formula  symmetry  system  method  remark  result
rhombohedral ordered Sn$_{0.2}$Si$_{0.8}$C  R3m, no. 160  Ga at the Si position ($\mathrm{Ga_{Si}}$) (site 2 of 4), sublattice concentration 1/12  PBE+D3(BJ)  doubtful  total spin moment m$_s$ of the cell 0.001 μ_B; largest on-site spin moment 0.000 μ_B
LiC  Immm  neutral Li vacancy, 32-atom cell  GGA-PBE  -  total spin moment m$_s$ of the cell 0.999 μ_B; largest on-site spin moment 0.080 μ_B
monoclinic GeSi$_2$O$_6$  C2, no. 5  H at the O position ($\mathrm{H_{O}}$) (site 2 of 3), 16.7% H doping  GGA-PBE  -  total spin moment m$_s$ of the cell 1 μ_B; largest on-site spin moment 0.330 μ_B
trigonal SnSi$_5$  P3m1, no. 156  neutral vacant Sn site ($\mathrm{Va_{Sn}}$), periodic cell with 24 atoms  DFT-LDA  doubtful  total spin moment m$_s$ of the cell 0.000 μ_B
K2TaNbO6  Fm-3m  neutral Nb vacancy, 40-atom cell  GGA-PBEsol  -  total spin moment m$_s$ of the cell 5 μ_B; largest on-site spin moment 0.512 μ_B
corderoite (Hg$_3$S$_2$Cl$_2$)  -  As at the S position ($\mathrm{As_{S}}$), sublattice concentration 1/8  GGA-PBEsol  -  total spin moment m$_s$ of the cell 1 μ_B; largest on-site spin moment 0.264 μ_B
MoW$_2$S$_6$  -  Bi at the W position ($\mathrm{Bi_{W}}$) (site 1 of 2) in a sheet, 25% Bi doping  TPSS  doubtful  total spin moment m$_s$ of the cell 0.195 μ_B; largest on-site spin moment 0.078 μ_B
MgMn4O6  P-1  Fe substituting for Mn (site 1 of 2), 1 in 12  GGA-PBEsol  -  total spin moment m$_s$ of the cell 5 μ_B; largest on-site spin moment 3.608 μ_B
2H-WSe$_2$  P6$_3$/mmc, no. 194  neutral vacant W site ($\mathrm{Va_{W}}$), periodic cell with 24 atoms  rev-vdW-DF2  doubtful: the moment doesn't fit the electron count, so bands are partly filled on this k-mesh  total spin moment m$_s$ of the cell 0.748 μ_B; largest on-site spin moment 0.098 μ_B
tetragonal Ca$_2$H$_2$ClBr  P4mm, no. 99  S at the Cl position ($\mathrm{S_{Cl}}$), sublattice concentration 1/4  PBE+D4  -  total spin moment m$_s$ of the cell 1 μ_B; largest on-site spin moment 0.391 μ_B
wurtzite AlAs  -  Ge at the Al position ($\mathrm{Ge_{Al}}$), sublattice concentration 1/18  RPBE  doubtful  total spin moment m$_s$ of the cell 0.250 μ_B; largest on-site spin moment 0.037 μ_B
monoclinic Ga$_5$InAs$_6$  Cm, no. 8  Fe at the Ga position ($\mathrm{Fe_{Ga}}$) (site 4 of 5), 10% Fe doping  DFT-LDA  doubtful: the moment doesn't fit the electron count, so bands are partly filled on this k-mesh  total spin moment m$_s$ of the cell 3.663 μ_B; largest on-site spin moment 2.768 μ_B
monoclinic ordered Hf$_{0.75}$Zr$_{0.25}$S$_2$  C2/m, no. 12  Br at the S position ($\mathrm{Br_{S}}$) (site 1 of 4), 12.5% Br doping  PBE+D3(BJ)  doubtful  total spin moment m$_s$ of the cell 0.157 μ_B; largest on-site spin moment 0.046 μ_B
rhombohedral ordered Si$_{0.5}$Ge$_{0.5}$  R$\bar{3}$m, no. 166  neutral vacant Ge site ($\mathrm{Va_{Ge}}$), periodic cell with 52 atoms  GGA-PBE  doubtful  total spin moment m$_s$ of the cell 0.250 μ_B; largest on-site spin moment 0.021 μ_B
orthorhombic CrVO4  Cmcm  Hf substituting for V, 25% Hf  GGA-PBEsol  -  total spin moment m$_s$ of the cell 11 μ_B; largest on-site spin moment 2.634 μ_B
KFeTe2  C2/c  Cd substituting for Fe, under +3% of biaxial strain in the (010) plane, 1 in 8  GGA-PBE  doubtful: the moment doesn't fit the electron count, so bands are partly filled on this k-mesh  total spin moment m$_s$ of the cell 4.673 μ_B; largest on-site spin moment 3.067 μ_B
Mo2SSe3  P3m1  Sb substituting for Mo (next to 6 Se), 1 in 8  DFT-LDA  doubtful: the moment doesn't fit the electron count, so bands are partly filled on this k-mesh  total spin moment m$_s$ of the cell 0.884 μ_B; largest on-site spin moment 0.188 μ_B
C  -  N substituting for C in a sheet, under +1.5% of biaxial strain in its plane, 12.5% N  HSE  doubtful: the k-mesh, or the interpolation on it, may be too coarse  total spin moment m$_s$ of the cell 0.333 μ_B; largest on-site spin moment 0.058 μ_B
defect chalcopyrite In$_2$ZnSe$_4$  -  neutral vacant Zn site ($\mathrm{Va_{Zn}}$), (001)-oriented, in-plane biaxial strain of -1%, supercell size 35 atoms  r²SCAN  doubtful  total spin moment m$_s$ of the cell 0.250 μ_B; largest on-site spin moment 0.039 μ_B
monoclinic MnLiO$_2$  P2/c, no. 13  Sn at the Mn position ($\mathrm{Sn_{Mn}}$), sublattice concentration 1/8  GGA-PBEsol  doubtful: the moment doesn't fit the electron count, so bands are partly filled on this k-mesh  total spin moment m$_s$ of the cell 3.525 μ_B; largest on-site spin moment 3.692 μ_B
tetragonal NbTaMgO$_6$  P4$_2$nm, no. 102  neutral vacant O site ($\mathrm{Va_{O}}$) (site 2 of 3), periodic cell with 36 atoms  r²SCAN  doubtful: the moment doesn't fit the electron count, so bands are partly filled on this k-mesh  total spin moment m$_s$ of the cell 0.995 μ_B; largest on-site spin moment 0.192 μ_B
monoclinic SiO$_2$  C2, no. 5  Al at the Si position ($\mathrm{Al_{Si}}$) (site 1 of 3), sublattice concentration 1/8  GGA-PBE  -  total spin moment m$_s$ of the cell 1 μ_B; largest on-site spin moment 0.237 μ_B
tetragonal Ti$_2$LaKO$_6$  P4/mmm, no. 123  Sb at the Ti position ($\mathrm{Sb_{Ti}}$), 25% Sb doping  RPBE  doubtful: the moment doesn't fit the electron count, so bands are partly filled on this k-mesh  total spin moment m$_s$ of the cell 0.875 μ_B; largest on-site spin moment 0.276 μ_B
trigonal ordered GaTe$_{0.75}$Se$_{0.25}$  P3m1, no. 156  Cd at the Ga position ($\mathrm{Cd_{Ga}}$) (site 3 of 4), 6.25% Cd doping  PBE+D3(BJ)  doubtful: the moment doesn't fit the electron count, so bands are partly filled on this k-mesh  total spin moment m$_s$ of the cell 0.552 μ_B; largest on-site spin moment 0.029 μ_B